Calculated properties

Q: What does LDA give for Y-doped m-HfO₂ (P21/c, 12.5% cation substitution, charge-compensating vacancies at 3.12% of O sites, dopants sequentially filling neighboring cation planes normal to the polar-phase b axis) (stress-free, Hf28Y4O62 cell) (remark: not checked against measurements)?
A: The energy relative to the polar orthorhombic Pca2_1 phase is -14.6 meV per formula unit.

Task: estimate the ωB97X-D3(BJ) result for the reactant complex of the gas-phase abstraction Ga(CH3)3 + CF3 → Ga(CH2)(CH3)2 + CHF3 (doublet).
Answer: C-H bond length (bond that breaks during the reaction) 1.10 Å, Mayer bond order of the C–H bond broken in the reaction 0.95, C–H separation for the bond created by the reaction 3.39 Å and Mayer bond index of the C-H bond that the reaction creates 0.00

Q: What does PBEsol give for PtAl2 (Fm-3m) (fluorite-type structure, in shear on (111) along [-1-12], other stresses relaxed)?
A: The true (Cauchy) shear stress when sheared by 1.4% is 0.51 GPa, the true (Cauchy) shear stress when sheared by 3.5% is 1.22 GPa, the true (Cauchy) shear stress when sheared by 7% is 2.04 GPa and the true (Cauchy) shear stress when sheared by 8.8% is 2.27 GPa.

Q: What does HSE06 give for Be on the Cd site (Be_Cd) in CdMg₃Te₄ (No. 215) (an ordered alloy, with the pure elements as reservoirs) (remark: not checked against measurements)?
A: The energy of defect formation with the Fermi level at the gap centre is 0.50 eV, the defect charge state q (EF at midgap) is 0.00 e and the E_form at the VBM (q = 0) is 0.50 eV.

Task: estimate the r2SCAN molecular dynamics result for the recoil ejection of Cu from the surface of initially bare Cu(110), then modified (added Cl: 8.4 per nm²) (kick along the outward normal to the Cu atom, which has 7 Cu-Cu and 2 Cu-Cl bonds to the surface and lies 1.82 Å below the highest atom, 0.72 nm² cell at 0 K, one trajectory after a recoil of 6.24 eV, the departing fragment being the kicked atoms with any ligands that hung on them, less any that have broken away).
Answer: local magnetic moment of the ejected fragment (atomic spheres) at 105.14 fs 0.00 μB, local magnetic moment of the ejected fragment (atomic spheres) at 131.29 fs 0.00 μB and local magnetic moment of the ejected fragment (atomic spheres) at 162.55 fs 0.00 μB

Q: What does PBEsol give for N interstitial at the (114)[1-10] symmetric tilt GB in C11b MoSi₂ (one solute atom per 0.81 nm²) (remark: not checked against measurements; the fracture surfaces are metastable)?
A: The ΔW_sep per solute atom (Rice-Wang), as-cleaved solute site, negative for embrittlement is -1.76 eV.

Q: What does binary-encounter-Bethe (BEB) theory on G0W0 levels//ωB97X-D3(BJ) give for gaseous SePh2 (name: diphenylselenium) (remark: not checked against measurements)?
A: The ⟨σ_ion v⟩ for Maxwellian electrons at kT_e = 2 eV is 1.5e-15 m³/s, the ⟨σ_ion v⟩ for Maxwellian electrons at kT_e = 3 eV is 9.9e-15 m³/s, the ⟨σ_ion v⟩ for Maxwellian electrons at kT_e = 5 eV is 5.4e-14 m³/s and the ⟨σ_ion v⟩ for Maxwellian electrons at kT_e = 10 eV is 2.5e-13 m³/s.

Task: estimate the r2SCAN result for a complex of N on the O site and Ta on the Hf site (N_O–Ta_Hf) in monoclinic HfO₂ (No. 14) (on the O site with 4 Hf neighbours at a mean 2.20 Å, net spin 1 μB at charge +1 and 0 μB at charge 0, in a metastable form at charge +1) (remark: one charge is never the lowest (negative U); such values missed their lab check).
Answer: ħω_eff, charge state q = +1, along the +1/0 configuration coordinate 26 meV, relaxation energy in charge state 0, from the equilibrium geometry of charge state +1 1.17 eV, Huang–Rhys S of the final charge state 0 after a vertical transition at the geometry of charge state +1 33, ħω_eff, charge state q = 0, along the +1/0 configuration coordinate 30 meV and emission FWHM at 0 K for electron capture in charge state +1 0.52 eV

Task: estimate the r2SCAN+rVV10//rev-vdW-DF2 result for CH₃CH₂I(ads) → CH₂CH₂I(ads) + H(ads) on Rh(111) with 1.3 nm⁻² of preadsorbed hexafluoroacetylacetonate (1.57 nm² cell, hfac: hexafluoroacetylacetonate) (remark: the same calculation in rev-vdW-DF2 missed its lab check on clean surfaces' barriers; any barrier to entering the layer is left out; the slab's lower magnetic state isn't used; further bonds break past the saddle).
Answer: energy of the activated complex relative to the reactant in the gas phase -1.07 eV

Q: What does HSE06 ΔSCF on r2SCAN+rVV10 geometries give for an O atom (in MoO2; bonded to Mo, and to Ge of the surface) of the adsorbed product of the step MoO2Cl* → MoO2* + Cl* (earlier: MoO2Cl2 dissociates at its bond to Cl) on Ge(100)-p(2×2) (clean, buckled dimers) (coverage 0.78 per nm²) (remark: its lab check passed, but had no case like this; the product may have lower forms)?
A: The BE(O 1s) relative to E_vac of the surface prior to adsorption (single-line experimental calibration) is 534.62 eV.

Task: estimate the optB86b-vdW on r2SCAN geometries result for Zr diffusing by the vacancy mechanism in CW (No. 187) (on W's site, paired with a vacancy of W) (remark: the same calculation in r2SCAN missed its lab check; may not be converged with the cell's size).
Answer: diffusion activation energy at constant vacancy concentration 3.28 eV

Task: estimate the r2SCAN+rVV10 result for the ligand transfer F* + SiHCl(CH3)2 → Cl* + SiHF(CH3)2, which hands Cl to a top Zr atom (originally bonded to 6 F) on β-ZrF₄(100) surface (1.54 nm² cell) (remark: this method missed its lab check on barriers; a more strongly bound state lies off this path).
Answer: overall barrier including desorption (largest rise from any state to a later one) 0.87 eV

Q: What does r2SCAN ΔSCF on r2SCAN+rVV10 geometries give for a Cl atom (bonded to Sn; Cl-Sn 2.34 Å) of intact adsorbed SnCl4 on α-cristobalite SiO₂(101) with OSiMe3 and OH coverages of 2.4 and 2.4 nm⁻² (coverage 0.61 per nm²) (remark: not checked against measurements; one of several forms of this termination)?
A: The Cl 2p3/2 core-level shift (CLS) from the line of Cl bound to Sn in gas-phase SnCl₄ is -2.22 eV, the initial-state contribution to the Cl 2p3/2 core-level shift relative to Cl bonded to Sn in gas-phase SnCl₄ is -1.39 eV and the final-state contribution to the Cl 2p3/2 core-level shift relative to Cl bonded to Sn in gas-phase SnCl₄ is -0.83 eV.

Q: What does r2SCAN give for Os on the Hf site (Os_Hf) in CHf (No. 225) (rich limits set by the pure elements or spontaneous vacancies, ignoring other compounds) (remark: not checked against measurements)?
A: The heat of solution of bulk osmium at the Hf-rich limit is 3.70 eV and the heat of solution of bulk osmium at the C-rich limit is 2.25 eV.

Q: What does ωB97M-V//ωB97X-D3(BJ) give for the pre-reaction complex of the gas-phase protolysis W(CH₃)₅(NH₂) + NH₃ → W(CH₃)₄(NH₂)₂ + CH₄ (singlet) (remark: not checked against measurements)?
A: The enthalpy change from the free reactants at 298 K is -42.9 kJ/mol.

Q: What does r2SCAN give for SiGe (F-43m) with V replacing 1.56% of the Si atoms (3.7×10²⁰ cm⁻³) (ordered alloy, periodic array of neutral dopants, at the undoped r2SCAN lattice, no spin-orbit coupling) (remark: the same calculation in HSE06 missed its lab check)?
A: The computed bandgap shift of the undoped host with the same number of holes and a uniform compensating background is 0.008 eV, the optical mass m_opt with the acceptors replaced by host atoms and jellium at the same hole count is 0.299 mₑ and the unscreened Drude plasma frequency of the pure host with equivalent jellium-compensated hole doping is 1.30 eV.